Calculated properties

Calculations on Sr₂RhAgN (P4/mmm, No. 123) with r²SCAN yield a volume of 22 Å^3/atom. With optB88-vdW, we obtain for a substitutional cadmium impurity at the calcium site in CaHfN₂ (R3̄m, No. 166) (substitution level 1/16) (remark: doubtful: it includes the strain energy of another functional's geometry) a substitution energy E_sub of 3.4 eV. With WC, we obtain for MgIn₂ (Cm, No. 8) a theoretical band gap of 0.0 eV. With SevenNet-0 (machine-learned potential), we obtain for Bi substituting for Sn in SnSe (I4/m) (1 in 12) a substitution energy E_sub of 0.3 eV.